DFT results

- non-crystalline In-Zn oxide of metal composition In:Zn = 1:2, O atom (bonded to 1 In and 3 Zn; 3.29 Å from the defect) at an O vacancy with one H 2.9 Å away (charge -1; as H on metal; the missing O was bonded to 4 Zn; the metals nearest to the vacant site are Zn at 1.5 Å, Zn at 1.6 Å, Zn at 1.8 Å, Zn at 2.3 Å and Zn at 3.2 Å): DFT-r2SCAN (remark: not checked against measurements; a learned potential made the glass; it may ionize in a larger cell; metals trap two of the electrons, and in HSE06 such forms are almost never as stable as charge +1; without the cell's charged background, about 0.2 eV higher per unit of positive charge; with the core hole its sign may differ) initial-state O 1s binding-energy shift (relative to its element's mean in the defect-free film) -0.48 eV, initial-state O 1s binding-energy shift (relative to the same atom without the defect) 0.01 eV
- polar o-HfO2 with 6.25% of the cations replaced by Ca and 3.12% of the O sites left vacant as compensation, (111) film at +2% biaxial strain, one quasi-random Hf30Ca2O62 cell, lowest unconstrained path found for polarization reversal in 32 formula units: r2SCAN+rVV10 (remark: not checked against measurements; the path passes a structure below both polar states) switching barrier 28.2 meV per formula unit
- hafnium zirconate (Pc), complex of a lanthanum-on-hafnium substitution and an aluminum-on-hafnium substitution, polar orthorhombic phase, Hf and Zr in alternate (001) planes, charge -1, spin 1/2, about C1 symmetry, nucleus: Zr with 7 O at 2.06 to 2.29 Å, 3.55 Å from the atom with the most spin: DD-PBE0 on HSE06 geometries (remark: this charge is never the stable one) quadrupole coupling eQVzz/h of ⁹¹Zr -27.7 MHz, net spin on the atom (in its Voronoi cell) -0.002 electrons
- fluorinated TiO2(anatase)(001), 4.7 nm⁻² terminal F, etch step HCl(g) → Cl (on 1 Ti) + H (on 1 O), with the surface's Ti-F formed (HCl splitting its H-Cl bond, starting over Ti and O), 1.28 nm² cell: r2SCAN+rVV10 zero-point correction to the activation barrier (from the adsorbed state) -0.06 eV, zero-point correction to the transition-state energy (relative to the separated reactants) -0.01 eV, zero-point correction to the adsorption energy before reaction 0.05 eV, zero-point correction to the reaction energy (from the separated reactants to the product) 0.11 eV
- ZB Zn0.67Mg0.33O containing indium dopants on 4.17% of cation sites and compensating cation vacancies at a site fraction of 2.08%, stress-free, one quasi-random Zn29Mg16In2O48 cell: DFT-r2SCAN (remark: the same calculation in HSE06 missed its lab check) calculated band gap (counting any defect levels) 1.53 eV
- silyl-transfer reaction PtCl2(CO)2 + Si2Cl6 → Pt(SiCl3)Cl(CO)2 + SiCl4 in the gas phase: PBE0-D3(BJ)//ωB97X-D3(BJ) (remark: not checked against measurements) activation enthalpy at 298 K (from separated reactants, singlet path) 179.6 kJ/mol
- α-quartz silicon dioxide, complex of interstitial oxygen and a zirconium-on-silicon substitution, charge +1, spin 1/2, about C1 symmetry, nucleus: Zr with 6 O at 1.89 to 2.52 Å, part of the defect, 2.32 Å from the atom with the most spin: DD-PBE0 on HSE06 geometries (remark: the isotropic part lacks core polarization) axial ⁹¹Zr hyperfine coupling b (A∥ = a + 2b) -0.35 MHz
- elemental silicon-I, complex of an interstitial vanadium atom and a gold substitutional, net spin 2 μB at charge 0 and 3 μB at charge -1: DFT-HSE06 (remark: such barriers missed their lab check, and real ones can be far lower) Marcus capture barrier (electron capture at charge 0) 0.22 eV
- zincblende SiGe, complex of an interstitial hydrogen atom and a silicon vacancy, an ordered alloy, net spin 2 μB at charge -1 and 1 μB at charge -2: HISS (remark: the spin is unsure; such values missed their lab check) vertical photoionization energy (electron release from charge -2) 0.39 eV, vertical emission energy if radiative (hole capture at charge -2) 0.96 eV, vertical photoionization energy (hole release from charge -1) 1.31 eV
- non-crystalline Ga-Zn oxide of metal composition Ga:Zn = 1:5, Zn atom (bonded to 4 O; 3.96 Å from the defect) (the lower in shift of 2 such) at an O vacancy (charge +2; the missing O was bonded to 1 Ga and 3 Zn; nearest metals Zn at 2.3 Å, Zn at 2.4 Å, Zn at 2.5 Å, Ga at 3.1 Å and Zn at 3.4 Å): DFT-r2SCAN (remark: not checked against measurements; a learned potential made the glass; includes a lasting rearrangement of the glass; without the cell's charged background, about 0.2 eV higher per unit of positive charge; with the core hole its sign may differ) initial-state Zn 1s binding-energy shift (relative to its element's mean in the defect-free film) -0.02 eV, initial-state Zn 1s binding-energy shift (relative to the same atom without the defect) 0.01 eV
- amorphous 1:1:2 indium-gallium-zinc oxide, Zn atom (bonded to 4 O; 3.13 Å from the defect) at interstitial H (charge +1; as a hydroxyl; nearest metals Ga at 2.5 Å, In at 2.6 Å, In at 2.7 Å, Ga at 2.9 Å and Zn at 3.0 Å): LAK on r2SCAN geometries (remark: such values missed their lab check; a learned potential made the glass) quadrupole coupling C_Q of ⁶⁷Zn -24.7 MHz
- monoclinic Al1 Cu1 (C2/m), 0.2 at.% excess Al, cell with β = 125°: r2SCAN + transition-state theory with r2SCAN vibrations (remark: this method missed its lab check on diffusion in compounds; leaves out a mechanism that could be faster; a lower path may exist) activation volume of the net-transport (not tracer) diffusivity of Al (along a) -0.01 atomic volumes